* KInS (P21/m): GGA-PBEsol (remark: doubtful) relative permittivity εr (electronic contribution, averaged over directions) 7.567, long-wavelength refractive index n∞ averaged over polarisation directions 2.751
* Cs6Te2SeS (P3): HSE mean atomic volume 48.1 Å^3/atom
* NBrCl (P-1), +2.4% biaxial strain parallel to (100): evGW@r2SCAN theoretical minimum direct band gap 5.528 eV
* ScTaN2O (Ima2): SG4 effective mass of electrons 0.41 m_e
* PdZr2 (I4/mcm): PBEsol+DMFT largest local d moment surviving at long times in the paramagnet 0.000 μB, maximum instantaneous local moment of a d shell 0.813 μB, mass enhancement factor 1.003
* ZrNi2Hg3 (P6/mmm): HSE average DOS within approximately ±0.2 eV of the Fermi level 0.518 states/eV per atom
* MgSbS2Br (C2/m): PET-OMAD-S (machine-learned potential) enthalpy of formation -0.95 eV/atom
* Cu2GaBSe4 (I-4): evGW0@r2SCAN theoretical minimum direct band gap 1.916 eV
* Hf2Mn3Fe (R-3m), ε_[0001] = +1%, uniaxial: GGA-PBEsol average transverse strain -0.335 %
* Y2Sc2AlN5 (Immm): GGA-PBEsol enthalpy of formation -1.67 eV/atom
* MoIr2Cu (P4/mmm): PET-OMat-S (machine-learned potential) shear modulus (VRH average) 116.9 GPa, VRH-averaged elastic modulus E 301.5 GPa, C11 440.0 GPa, C12 119.2 GPa, C13 187.6 GPa, C33 294.8 GPa
* Hg3SbAs2P3 (P31m): HSE06+D3(BJ) average DOS within approximately ±0.4 eV of the Fermi level 0.057 states/eV per atom, frequency of the highest optical mode at Γ in the computed cell 419.6 cm-1